DFT results

Calculations on CH₃O on EtCp-precovered Ru(0001) (1.9 EtCp/nm²) (simulation cell of 1.59 nm² in the surface plane) with RPBE//rev-vdW-DF2 (remark: the same calculation in rev-vdW-DF2 missed its lab check on clean surfaces; the clean surface's cell may differ in width) yield an adsorption energy relative to that on the clean surface (positive = destabilized) of 0.30 eV.

Calculations on MoO2(acac)2 adsorbed on Mo(110) precovered with 24.0 B per nm² (1.75 nm² cell, acac: acetylacetonate) with r²SCAN+rVV10//rev-vdW-DF2 (remark: the same calculation in rev-vdW-DF2 missed its lab check on clean surfaces; a ligand has nearly left the adsorbed molecule; an adsorbed state may be short-lived; the search may have missed a lower arrangement of the layer; it binds differently on the clean surface) yield an adsorption energy relative to that on the clean surface (positive = destabilized) of 3.47 eV.